Computed values

- Mg6Sc7Zr (Amm2): GGA-PBEsol electronic density of states near the Fermi level (within about 0.4 eV) 1.108 states/eV per atom, mixing enthalpy with respect to I4/mmm Mg3Zr4 and I4/mmm Mg3Sc4 -4.957 meV per atom
- Nb6InS8 (P3), Se substituting for S (site 4 of 4), 12.5% Se: HSE electronic density of states near the Fermi level (within about 0.4 eV) 0.177 states/eV per atom
- FeNiPt2 (P4/mmm), substitutional Cu impurity at the Fe site (Cu_Fe), 1 in 8: GGA-PBEsol electronic density of states near the Fermi level (within about 0.4 eV) 0.893 states/eV per atom, spin polarization around the Fermi energy -41.38 %, M_tot per cell 34.01 μB, maximum atom-resolved spin moment 3.166 μB
- Ga3PtSr (I4mm), substitutional Ag impurity at the Pt site (Ag_Pt), 1 in 5: rev-vdW-DF2 electronic density of states near the Fermi level (within about 0.4 eV) 0.419 states/eV per atom
- HfSi2Ta2W (Fmm2): HSE12s electronic density of states near the Fermi level (within about 0.4 eV) 0.461 states/eV per atom
- In5Te6 (C2/m), neutral C in an interstitial position (C_i), 33-atom cell: HSE electronic density of states near the Fermi level (within about 0.4 eV) 0.226 states/eV per atom
- Bi2CuIn2 (C2/c): r²SCAN (remark: doubtful) electronic density of states near the Fermi level (within about 0.4 eV) 0.374 states/eV per atom
- AuIn (P6_3/mmc), substitutional Pb impurity at the In site (Pb_In), 1 in 16: HSE electronic density of states near the Fermi level (within about 0.4 eV) 0.331 states/eV per atom
- Ge7Ir5 (I4mm), neutral vacant Ge site (Va_Ge) (5-fold site), 36-atom cell: r²SCAN electronic density of states near the Fermi level (within about 0.4 eV) 0.334 states/eV per atom
- AlNbNi2 (P6_3/mmc), neutral vacant Al site (Va_Al), 32-atom cell: DFT-LDA electronic density of states near the Fermi level (within about 0.4 eV) 0.652 states/eV per atom
- Ga12Mn (Im-3): GGA-PBEsol electronic density of states near the Fermi level (within about 0.4 eV) 0.356 states/eV per atom, spin polarization around the Fermi energy 0.84 %, maximum atom-resolved spin moment 0.589 μB
- Al2Cu3Ni3 (R3m): r²SCAN electronic density of states near the Fermi level (within about 0.4 eV) 0.515 states/eV per atom
- AlNSc2 (P6_3/mmc): BLYP electronic density of states near the Fermi level (within about 0.4 eV) 0.569 states/eV per atom
- YScPd (P31m), Zn substituting for Sc, 1 in 9: HISS electronic density of states near the Fermi level (within about 0.4 eV) 0.744 states/eV per atom
- Ni3PdSe6 (R3), neutral vacant Se site (Va_Se) (site 2 of 2), 30-atom cell: BEEF-vdW electronic density of states near the Fermi level (within about 0.4 eV) 0.625 states/eV per atom
- MoSe4V (Pmma), substitutional Cl impurity at the Se site (Cl_Se) (next to 1 Mo and 2 V), 6.25% Cl: rVV10 electronic density of states near the Fermi level (within about 0.4 eV) 0.518 states/eV per atom, spin polarization around the Fermi energy -3.42 %, maximum atom-resolved spin moment 0.474 μB
- O6ScSr2Zr (C2/m): HSE12s electronic density of states near the Fermi level (within about 0.4 eV) 0.666 states/eV per atom
- C8MoSi3Ta4 (P3m1), substitutional Ge impurity at the C site (Ge_C) (site 4 of 8), 1 in 24: DFT-LDA electronic density of states near the Fermi level (within about 0.4 eV) 0.383 states/eV per atom
- Se2W3 (I4/mmm): rev-vdW-DF2 electronic density of states near the Fermi level (within about 0.4 eV) 0.756 states/eV per atom
- HfSbTe (C2/m): r²SCAN electronic density of states near the Fermi level (within about 0.4 eV) 0.206 states/eV per atom
- Mo2Te8TiW (P-6m2), neutral W antisite on the Mo site (W_Mo), 48-atom cell: rev-vdW-DF2 electronic density of states near the Fermi level (within about 0.4 eV) 0.276 states/eV per atom
- AlGeLaPb (P3m1): PBEsol+SOC electronic density of states near the Fermi level (within about 0.4 eV) 0.480 states/eV per atom
- Ni3YZn2 (Cmmm), neutral O in an interstitial position (O_i), 36-atom cell: SCAN+rVV10 electronic density of states near the Fermi level (within about 0.4 eV) 0.586 states/eV per atom
- Co2IrV2 (P4/mbm): DFT-LDA electronic density of states near the Fermi level (within about 0.4 eV) 1.023 states/eV per atom
- Ba2IrMgO6 (Fm-3m): r²SCAN (remark: not the ground state) electronic density of states near the Fermi level (within about 0.4 eV) 0.172 states/eV per atom, spin polarization around the Fermi energy 64.92 %, maximum atom-resolved spin moment 1.535 μB
- Hf2Pd3Pt3 (P6_3/mmc), neutral vacant Hf site (Va_Hf) (site 1 of 2), 32-atom cell: r²SCAN electronic density of states near the Fermi level (within about 0.4 eV) 0.468 states/eV per atom
- Co10Ni5Pt (Immm): N12 electronic density of states near the Fermi level (within about 0.4 eV) 1.187 states/eV per atom, spin polarization around the Fermi energy -66.58 %, maximum atom-resolved spin moment 1.633 μB
- Nb5V (C2/m), Ta substituting for Nb (site 3 of 3), 1 in 20: HSE electronic density of states near the Fermi level (within about 0.4 eV) 1.169 states/eV per atom
- GaScY (P4/nmm): HISS electronic density of states near the Fermi level (within about 0.4 eV) 0.723 states/eV per atom
- Al2In2N3Sb (Pm), neutral In antisite on the Al site (In_Al) (site 4 of 4), 32-atom cell: HSE electronic density of states near the Fermi level (within about 0.4 eV) 0.101 states/eV per atom
- CuO3Sr2 (Immm), substitutional Re impurity at the Sr site (Re_Sr), 1 in 10: HSE electronic density of states near the Fermi level (within about 0.4 eV) 0.003 states/eV per atom
- BaCu (R-3m), neutral Ba vacancy, 28-atom cell: optPBE-vdW (remark: doubtful: the average over energy may be far from the value at the Fermi level itself, and can even change the other way) electronic density of states near the Fermi level (within about 0.4 eV) 0.781 states/eV per atom